- Ag3In2ScTe6 (C2): r2SCAN mean distance from the Sc site to its 4 nearest neighbours 2.810 Å
- Ca2GaSc3Te8 (Pm): r2SCAN mean distance from the Sc site to its 4 nearest neighbours 2.869 Å
- CdCuS3Sc (Cm): HSE06 mean distance from the Sc site to its 4 nearest neighbours 2.452 Å
- BrI2Sc (Cm): HSE06+D3 mean distance from the Sc site to its 4 nearest neighbours 2.681 Å
- O4Sc2Sr (C2/m): r²SCAN+D3(BJ) mean distance from the Sc site to its 4 nearest neighbours 2.077 Å